[PET-OMat-S (machine-learned potential)] KAuS3 (C2/c), (001) surface, 3.4 Å film: surface formation energy = 0.08 J m-2
[DFT-HSE06] MnPd₃Ga₂ (#123), (110) slab, 8.9 Å film: electronic DOS in a window of about ±0.2 eV centered on the Fermi energy = 0.399 states/eV per atom, spin polarization P close to the Fermi level = 0.27 %, maximum local spin moment = 4.545 μB
[DFT-PBEsol] Sn₂O₃, freestanding sheet: IP = 5.42 eV
[PET-OMat-S (machine-learned potential)] LaAgGeTe₃ (#11), V_Te (q = 0) (next to 1 Ag, 2 Ge and 3 La), 24-atom cell, from the pure elements: E_f = 2.16 eV
[DFT-PBEsol] Ba₂RhNi₂ (#166), (11-20) slab, 6.3 Å film: surface formation energy = 0.88 J m-2
[DFT-HSE06] CsRbPdS₂ (#44): computed band gap = 2.22 eV
[DFT-r2SCAN] Mg₈ScPt₆ (#148), (11-20) slab, 7.7 Å film: average nearest-neighbor distance = 2.613 Å, slab thickness d between the centres of the outermost atoms = 6.255 Å, minimum nearest-neighbour distance = 2.533 Å
[DFT-PBEsol] ordered CaTa₁.₅Nb₀.₅Ru₃ (#107): average volume per atom = 16.8 Å3/atom
[DFT-r2SCAN] SrVO₃ (#11), Nb_V, 1 in 6: ΔE_sub = 0.33 eV
[DFT-HSE06] Y₃AgZn₂ (#123), (101) slab, 13.4 Å film: computed band gap = 0.00 eV
[r2SCAN+SOC] Pt₂NiSi₄ (#166), V_Si (q = 0) (9-fold site), 28-atom cell: electronic DOS in a window of about ±0.4 eV centered on the Fermi energy = 0.338 states/eV per atom
[r2SCAN-L] Li₃SbS₄ (#31): computed band gap = 2.37 eV
[DFT-HSE06] Ni₂Ge₃O₈ (#12), (100) slab, 14.1 Å film: electron affinity = 2.45 eV
[r2SCAN+D3(BJ)] HfSeTe (Pm), P substituting for Se (site 2 of 4), 1 in 8: unit-cell edge length a = 6.668 Å, cell length b = 3.832 Å, lattice constant c = 13.08 Å, average distance from the dopant site to its 3 nearest neighbors = 2.521 Å, per-atom volume change ΔV/V0 = -1.936 %
[DFT-r2SCAN] La₂Ni₂O₅ (#15), Cl_O (4-fold site), 1 in 20: total spin magnetic moment of the cell = 7 μB, maximum local spin moment = 1.545 μB
[optPBE-vdW] Co2PtNi3 (C2/m), neutral Pt-on-Co antisite (next to 6 Co and 6 Ni), 36-atom cell: electronic DOS in a window of about ±0.4 eV centered on the Fermi energy = 1.268 states/eV per atom, spin polarization P close to the Fermi level = -57.46 %, total spin magnetic moment of the cell = 32.54 μB, maximum local spin moment = 1.771 μB
[DFT-HSE06] MgScIr₂Ga₂ (#164), (11-20) slab, 6.5 Å film: work function = 4.43 eV
[PET-OMat-S (machine-learned potential)] Ti₂IrO₅ (#12), V_Ti (q = 0) (site 2 of 2), 48-atom cell, from the pure elements: E_f = 2.09 eV
[PBEsol+DMFT] CrAl₄ (#87), (100) slab, 9.7 Å film: max. long-lived d moment (PM state) = 2.507 μB, instantaneous d-shell moment (maximum over sites) = 3.042 μB
[DFT-HSE06] Mg2HgZn2Te5 (Imm2): average volume per atom = 32.1 Å3/atom
[DFT-r2SCAN] HfSnO₄ (#119): unit-cell edge length a = 3.959 Å, lattice constant c = 10.59 Å
[mBEEF] Ta₂CrFe₃ (#166) (remark: doubtful): magnetic moment = 0.46 μ_B/atom
[optB88-vdW] RhZn2Ga (P63/mmc), (0001) surface, 4.0 Å film (remark: doubtful): electronic DOS in a window of about ±0.2 eV centered on the Fermi energy = 0.549 states/eV per atom
[DFT-PBEsol] Cs₂PbCl₂At₂ (#139): elastic stiffness c13 = 4.39 GPa, elastic stiffness c33 = 24.17 GPa, elastic stiffness c44 = 1.24 GPa, Poisson's ratio (Hill) = 0.345
[MACE-MPA-0 (machine-learned potential)] LaYCu₂O₄ (#164): average volume per atom = 17.1 Å3/atom
[evGW0@r2SCAN] CdI2-type CaI₂ (#164), freestanding sheet, 1 layer: computed band gap = 7.82 eV; vs experiment: bulk CaI2 (P-3m1): band gap 6.0 eV
[DFT-HSE06] Cu₂RhSe₄ (#10): electronic DOS in a window of about ±0.4 eV centered on the Fermi energy = 0.313 states/eV per atom
[HSE06+D3(BJ)] ordered Zr₀.₇₅Ti₀.₂₅Se₀.₂₅Te₁.₇₅ (#156), V_Zr (q = 0) (site 3 of 3), 36-atom cell: electronic DOS in a window of about ±0.4 eV centered on the Fermi energy = 0.254 states/eV per atom
[DFT-HSE06] Sn2Ge8S2Te7Se (Pm) (remark: doubtful: it includes the strain energy of another functional's geometry): mixing energy relative to SnGe₄SSe₄ and SnGe₄STe₄ in the R3m structure = 3.953 meV/atom
[mBEEF] Li₄ZnN₂ (#166): effective mass of electrons = 0.65 m_e
[DFT-PBEsol] RuCo₃Cu₄Au (#44) (remark: doubtful: the cell and its end members may not have kept one structure): mixing energy relative to RuCu₄Au₄ and RuCo₄Cu₄ in the I4/mmm structure = 37.24 meV/atom
[DFT (LDA)] SrMg₂Rh₂ (#139), Li_Mg, 1 in 10: electronic DOS in a window of about ±0.4 eV centered on the Fermi energy = 0.716 states/eV per atom